Calculated properties

PET-OMAD-S (machine-learned potential) predicts that Sr2MgBN3 (P4/mmm) has a bulk modulus of 80 GPa.
PET-MAD-S 1.6 (machine-learned potential) gives trigonal MgAu2ZnGa (P3m1) a bulk modulus of 84 GPa.
SevenNet-l3i5 (machine-learned potential) gives monoclinic Pb3CdSn2S6 (C2/m) a bulk modulus of 26 GPa.
GGA-PBEsol gives monoclinic Mn3PdPt2Ni6 (C2/m) a bulk modulus of 209 GPa.